Calculated properties

The band of the umbrella of CH3 bonded to Si (2 modes per cell) at the reacting site before the step O-H* + O-SiMe2(NMe2)* → (O)2SiMe2* + HNMe2 (earlier: SiMe2(NMe2)2 binds at O-H and loses NMe2 as HNMe2) on hydroxylated α-Al2O3(0001), with 15.3 bridging OH per nm² (1.4 nm² cell) was studied in rev-vdW-DF2 (remark: such values missed their lab check in r2SCAN+rVV10), where its intensity-weighted mean harmonic frequency equals 1218 cm-1.
The band of the O-H stretch of OH bonded to Si (one mode per cell) at the reacting site after the step O-SiMe3* + BCl3 → O-BCl2* + SiMe3Cl (earlier: SiMe3(NMe2) binds at O-H and loses NMe2 as HNMe2) on α-cristobalite SiO2(101) with 4.9 single silanols per nm² (1.6 nm² cell) was studied in rev-vdW-DF2 (remark: such values missed their lab check in r2SCAN+rVV10; the product may have lower forms), where its harmonic wavenumber equals 3676 cm-1.
Within rev-vdW-DF2, the band of the antisymmetric Ru-N stretch of NH2 bonded to two Ru (2 modes per cell) at the reacting site after the step N2H4 → NH2* + NH2* (N2H4 dissociates at its N-N bond) on Ru(0001) with no preadsorbed species (in-plane cell area of 1.0 nm²) (remark: such values missed their lab check in r2SCAN+rVV10; the product may have lower forms) is found to have an intensity-weighted mean harmonic frequency of 324 cm-1.
Within DFT-PBEsol, the band of the bend of SiH bonded to three Si (10 modes per cell) at the reacting site before the step Si-H* + Ir(acac)3 → Si-Ir(acac)2* + Hacac on Si(100)-(2×1)-H phase with all dimers doubly occupied as H–Si–Si–H (in-plane cell area of 1.2 nm²) is found to have an intensity-weighted mean harmonic frequency of 585 cm-1.
Within RPBE at r2SCAN's lattice, a N–N defect pair (N_O–N_O) in cassiterite (tin dioxide) (charge +2, C1 symmetry, local vibrational mode: the only one, mainly a stretch of N-N) (remark: its lab check passed, but had no case like this) is found to have a harmonic wavenumber of 1320 cm-1.
A Si–Fe defect pair (Si_Ga–Fe_Ga) in wurtzite gallium nitride (P6_3mc, No. 186) (charge 0, C1 symmetry, local vibrational mode: the 2nd highest of 8, mainly a stretch of N-Si) was studied in HSE06 at r2SCAN's lattice (remark: may lie within the host's longitudinal optical band), where its harmonic wavenumber equals 777 cm-1.
A H–Ta defect pair (H_i–Ta_Hf) in polar orthorhombic hafnium oxide (Pca2_1, No. 29) (charge 0, C1 symmetry, local vibrational mode: the 2nd highest of 3) was studied in HSE06 at r2SCAN's lattice, where its harmonic wavenumber equals 1295 cm-1.
Within DFT-PBEsol, the band of the Pt-C stretch of CH3 bonded to Pt (2 modes per cell) at the reacting site after the step Pt(MeCp)Me3 → C9H15Pt* + H* (Pt(MeCp)Me3 dissociates at a C-H bond of the ring's methyl) on p(2×2)-O on Ir(111) at a quarter monolayer in fcc hollows (in-plane cell area of 1.0 nm²) (remark: such values missed their lab check in r2SCAN+rVV10; the product may have lower forms) is found to have an intensity-weighted mean harmonic frequency of 567 cm-1.
Within rev-vdW-DF2, the band of the C-H stretch of CH3 bonded to N (the higher in wavenumber of 2 such; 2 modes per cell) at the reacting site before the step NMe2* + H* → HNMe2 (earlier: HNMe2 dissociates at a bond to H) on Rh(111) with no preadsorbed species (in-plane cell area of 1.0 nm²) (remark: such values missed their lab check in r2SCAN+rVV10) is found to have an intensity-weighted mean harmonic frequency of 2913 cm-1.
Within r2SCAN+rVV10, a loss peak (mostly the symmetric N-H stretch of hydrogen-bonded NH2 bonded to Si) in the infrared difference spectrum (after less before, reacting groups only, field normal to the surface, 20 cm-1 line width) of the step N-H* + HfCl4 → N-HfCl3* + HCl on β-Si3N4(10-10) with 4.5 NH2/nm² and 4.5 NH/nm² (in-plane cell area of 1.3 nm²) (remark: such values missed their lab check in r2SCAN+rVV10; the product may have lower forms) is found to have a harmonic wavenumber of 3419 cm-1.
A Mo–C defect pair (Mo_W–C_S) in 2H-tungsten disulfide (P6_3/mmc, No. 194) (2H polytype, at the measured lattice, charge 0, Cs symmetry, local vibrational mode: the 3rd highest of 5, mainly a stretch of Mo-C) was studied in DFT-HSE06, where its harmonic wavenumber equals 635 cm-1.
Within rev-vdW-DF2, the band of the rock of CH3 bonded to N (the higher in wavenumber of 2 such; 4 modes per cell) at the reacting site after the step Hf(NMe2)4 → Hf(NMe2)3* + NMe2* on bare (10-10) facet of AlN (in-plane cell area of 0.9 nm²) (remark: the product may have lower forms) is found to have an intensity-weighted mean harmonic frequency of 1224 cm-1.
Within r2SCAN+rVV10, the band of the rock of CH3 bonded to Si (mixed with the rock of CH3 bonded to Mo and Si; the higher in wavenumber of 2 such; one mode per cell) at the reacting site after the step SiHMe3 → SiMe3* + H* on bare Mo(110) (1.1 nm² cell) (remark: such values missed their lab check in r2SCAN+rVV10; the product may have lower forms) is found to have a harmonic wavenumber of 825 cm-1 and a harmonic freq. (deuterated, H → D) of 661 cm-1.
Within rev-vdW-DF2, the band of the symmetric Si-C stretch of CH3 bonded to Si (one mode per cell) at the reacting site before the step O-H* + O-SiMe2(NMe2)* → (O)2SiMe2* + HNMe2 (earlier: SiMe2(NMe2)2 binds at O-H and loses NMe2 as HNMe2) on amorphous InGaZnO4 with a surface OH density of 6.9 nm⁻² (in-plane cell area of 1.2 nm²) (remark: such values missed their lab check in r2SCAN+rVV10; one small patch, and a learned potential made the glass) is found to have a harmonic wavenumber of 668 cm-1.